Computed values

At the ωB97M-V//ωB97X-D3(BJ) level, the gas-phase dissociation CoCl2(OMe2)⁺ → CoCl(OMe2) + Cl⁺ (remark: not checked against measurements) shows an energy change on dissociation at 0 K of 7.55 eV. At the PBE0-D3(BJ)/SMD//B3LYP-D4 with no outer waters level, the aqueous conversion of [Cd(C2H3O2)(H2O)6]⁺ (pentagonal bipyramidal, singlet, ligand bound by 1 carboxyl O) to [Cd(C2H3O2)(H2O)5]⁺ (octahedral, singlet, ligand bound by 1 carboxyl O) (balanced by liquid water; ligand, in any protonation state: acetate) (remark: not checked against measurements) shows a standard Gibbs free energy change at 25 °C of -16.1 kJ mol⁻¹. According to RPBE//r²SCAN+rVV10, the reaction Ru(tmm)(CO)3 → Ru(tmm)(CO)2* + CO* (with further changes of bonds; Ru(tmm)(CO)3 = tricarbonyl(trimethylenemethane)ruthenium) on pristine C54-TiSi2(001) (1.57 nm² cell) (remark: r2SCAN+rVV10 missed its lab check on barriers; a higher saddle may lie on the way; other bonds change too; the slab has a lower form) has an E_TS − E_IS, with the adsorbed state as initial state (IS) of 0.40 eV and an energy of the transition state with respect to the separated reactants of -0.16 eV. According to r²SCAN+rVV10, the reaction SiCl2(g) + CH3* → CH2(SiHCl2)* (insertion in a surface bond) at a surface Si atom at a step's edge on stepped 4H-SiC(000-1) surface with bilayer steps, H-terminated except at the reaction site (a neighbouring Si bears H, 2.62 nm² cell) has a QTAIM (Bader) charge of the reacting C atom at the transition state of -1.08 e, a QTAIM (Bader) charge of the reacting H atom at the transition state of -0.32 e and a QTAIM (Bader) charge of the reacting Si atom at the transition state of 2.08 e. According to r²SCAN with semicore states, an O atom (bonded to 1 In, 1 Ga and 2 Zn at 1.93 to 2.15 Å) in amorphous In-Ga-Zn-O (In:Ga:Zn = 1:3:6) (defect-free, quenched sample 4) (remark: such values missed their lab check; a learned potential made the glass) has a ¹⁷O NMR quadrupolar coupling parameter C_Q of -2.86 MHz. According to LAK ΔSCF on r²SCAN geometries, an N atom (bonded to 1 C at 1.34 Å and 4 Ti at 2.06 to 2.20 Å; bonded to the added C; in the electrode's outer plane) at C on O's site (0.8 Å outside the electrode's outer plane) in a stack of TiN(001)/m-ZrO2(010)/TiN(001) (+5.5 O/nm²) (remark: atoms' shifts narrowly missed their lab check; one small model of the interface; includes a wider rearrangement of the stack; atoms move off their sites) has a N 1s core-level shift (CLS) referenced to the same atom in the defect-free cell of 1.26 eV. At the transition-state theory on rev-vdW-DF2//r²SCAN+rVV10 level, the reaction O-H* + Ru(tmm)(CO)3 → O-Ru(CO)3(tmm·H)* (Ru(tmm)(CO)3 = tricarbonyl(trimethylenemethane)ruthenium) on TiN(111) surface with a full O monolayer at bulk-continuation N sites, one in three O present as O-H (0.93 nm² cell, gas at 10 Pa) (remark: this method missed its lab check on sticking probabilities; a structure isn't fully relaxed; the product can fall back, so it assumes a further step that takes 1 s; the saddle may be that of another motion) shows a base-10 logarithm of the per-site net rate in s⁻¹ at 150 °C, assuming no competing reactions of -11.9, a base-10 logarithm of the per-site net rate in s⁻¹ at 250 °C, assuming no competing reactions of -10.2, a base-10 logarithm of the per-site net rate in s⁻¹ at 350 °C, assuming no competing reactions of -10.6 and a base-10 logarithm of the per-site net rate in s⁻¹ at 450 °C, assuming no competing reactions of -11.0. According to HSE06 ΔSCF on r²SCAN geometries, an In atom (with a share of the trapped electrons; neighbours O at 2.24, 2.31, 2.34, 2.36 and 2.47 Å; nearest metal Zn at 3.04 Å; 3.02 Å from the defect) at interstitial H (charge -1; as a hydroxyl; nearest metals In at 2.7 Å, In at 2.7 Å, In at 3.0 Å, In at 3.3 Å and In at 3.5 Å) in amorphous In-Ga-Zn-O (In:Ga:Zn = 3:1:1) (remark: not checked against measurements; a learned potential made the glass; it may ionize in a larger cell; metals trap two of the electrons, and in HSE06 such forms are almost never as stable as charge +1; without the cell's charged background, about 0.2 eV higher per unit of positive charge) has an In 3d core-level binding energy shift relative to the In average in the defect-free film of -1.24 eV.